Calculated properties

r²SCAN+rVV10 predicts that the reaction Si-C + CH3OH → Si-OCH3 + H-C of one molecule with one Si-C bond in a-SiBCN (8 at.% H, Si28B24N54C8H10 supercell) (once the molecule has reacted with one 1.9 Å bond taken as typical, where the attacked silicon was bonded to 3 N and 1 C and the departing carbon to 2 B and 2 Si, making angles of 99°, 107° and 119° with the bond) (remark: the glass is a bond-switching model) has a Bader charge on Si at the site of attack of 3.09 e, a Bader charge on the leaving C atom of -2.04 e, a q_Bader(O of the molecule) of -1.38 e and a q_Bader(transferred H) of 0.06 e.
HSE06 gives N-decorated O vacancy near the interface of amorphous HfO2 on amorphous SiO2 (a-HfO2 side of interface 1, d = 0.3 Å) (remark: one site in one model; this method missed its lab check) an isotropic HFCC (14N) of the atom with the largest spin population, charge state 0 of 24.0 MHz.